Calculated properties

PBEsol predicts that the (010) surface of BaZnO2 (space group Pna21) (11.0 Å film) has an E$_{vac}$ − E$_{CBM}$ of 1.6 eV.
WC predicts that the (100) surface of CsAgCl2 (space group P4/nmm) (7.4 Å film) has an E$_{vac}$ − E$_{CBM}$ of 3.0 eV.
rev-vdW-DF2 gives a Te$_{\mathrm{Br}}$ center (next to 3 Pb) in a sheet of CaPb$_2$Br$_6$ (site fraction 1/18) (remark: doubtful) an E$_{vac}$ − E$_{CBM}$ of 6.4 eV.
PBEsol gives a CsBrF$_6$(11$\bar{2}$0) slab (space group R$\bar{3}$m, #166) (film 14.4 angstroms in thickness) an E$_{vac}$ − E$_{CBM}$ of 4.5 eV.
r²SCAN gives a Gd$_2$OS$_2$(010) slab (space group P2$_1$/c, #14) (film 10.4 angstroms in thickness) an E$_{vac}$ − E$_{CBM}$ of 3.4 eV.
MS0 predicts that an In$_3$GaAl$_2$N$_6$(100) slab (space group C2, #5) (film 9.9 angstroms in thickness) has an E$_{vac}$ − E$_{CBM}$ of 4.2 eV.
LDA gives the (100) surface of AgZnPO4 (space group I-4) (12.8 Å film) an E$_{vac}$ − E$_{CBM}$ of 5.4 eV.